Computed values

one N atom replacing one O atom in a-InGaZnO₄ cooled at a rate of 270 K ps⁻¹, O site originally coordinated by two Zn at 1.87 and 1.98 Å and two In at 2.08 and 2.22 Å
functional: HISS
remark: a learned potential made the glass; not checked against measurements, and a related check on crystals missed; one site in one model; includes a lasting rearrangement of the glass
transition level below conduction band (+1/-1): 1.24 eV
transition level above valence band (+1/-1): 1.95 eV

gaseous CHF2CN, name: difluoroacetonitrile
functional: CCSD(T)//ωB97X-D3(BJ)
remark: not checked against measurements; the ion is at best metastable
anion vertical detachment energy (the anion is much stretched): 2.33 eV

H-covered Co(0001) (1 ML, fcc sites), reaction SiMe3(NMe2) → SiMe3* + NMe2* (with further changes of bonds; SiMe3(NMe2) = (dimethylamino)trimethylsilane), at a gas pressure of 10 Pa, in a 0.84 nm² simulation cell
functional: transition-state theory on rev-vdW-DF2//r²SCAN+rVV10
remark: this method missed its lab check on sticking probabilities; another reaction may be faster; with estimated vibrations
log10 of the rate constant of the reaction from the adsorbed state in s⁻¹ (250 °C): -12.3

gaseous CHFBr⁺, singlet, cation of: bromofluoromethyl radical
functional: ωB97X-D3(BJ)
Hirshfeld charge on the C atom: 0.29 e
Hirshfeld charge on the H atom: 0.16 e
Hirshfeld charge on the F atom: 0.11 e
Hirshfeld charge on the Br atom: 0.44 e

wurtzite-structure Al₀.₇₅Sc₀.₂₅N with 8.33% of its cation sites occupied by La, (0001) growth plane, 0% biaxial strain, disorder represented by a single quasi-random Al₃₂Sc₁₂La₄N₄₈ supercell
functional: PBEsol
remark: not checked against measurements
lattice constant a: 3.297 Å
lattice constant c: 5.075 Å

ScF₂(H₂O)-OSc(OH)₂(H₂O) in an aqueous medium, before any attack on the bond shown by the dash, its lowest tautomer has a proton moved
functional: B3LYP-D4/C-PCM
Sc-O distance (bond to the leaving group): 2.050 Å

gas-phase reaction [GaH2(OH)]2 → 2 GaH2(OH)
functional: ωB97M(2)//PBE0-D3(BJ)
remark: not checked against measurements
dissociation enthalpy at 298 K: 178.6 kJ/mol

the aqueous conversion of [Zn(C3H5O3)(H2O)5]⁺ (octahedral, singlet, ligand bound by 1 carboxyl O, protonated at alcohol O) to [Zn(C3H5O3)(H2O)3]⁺ (trigonal bipyramidal, singlet, ligand bound by 1 alcohol OH and 1 carboxyl O, protonated at coordinated alcohol O), balanced by liquid water; ligand, in any protonation state: L-lactate
functional: ωB97M-V/SMD//B3LYP-D4 with no outer waters
remark: not checked against measurements
standard Gibbs energy change at 25 °C: -0.5 kJ/mol